Computed values

compound & space group & system & theory & remark & ΔE_sub [eV] \\
\hline
stannite CdCu2SnTe4 & - & Mo(Cd), 1 of 4 replaced & N12 & doubtful: it includes the strain energy of another functional's geometry & 2.50 \\
CN3Zr4 & P4/mmm & B(C), 1 of 4 replaced & SevenNet-0 (machine-learned potential) & - & 0.61 \\
chalcopyrite cadmium germanium phosphide & - & Br(P), 1 of 16 replaced & DFT (r2SCAN) & - & 0.78 \\
ZrTe & P-6m2 & Pb substituting for Zr, 1 in 18 & DFT (r2SCAN) & - & 3.12 \\
Ti2GaC MAX phase & P63/mmc & F substituting for C, 1 in 8 & r2SCAN+D3(BJ)-ATM & doubtful & -1.18 \\
AuP5Sr8 & I-4 & O(P) (site 2 of 2), 1 of 10 replaced & r2SCAN+D4 & - & -1.48 \\
N8Sc5Y3 & C2/m & P(N) (site 1 of 4), 1 of 16 replaced & PET-OMat-S (machine-learned potential) & - & 2.65 \\
α-lead dioxide & Pbcn & Ni(Pb), 1 of 8 replaced & DFT-LDA & doubtful: it includes the strain energy of another functional's geometry & 1.97 \\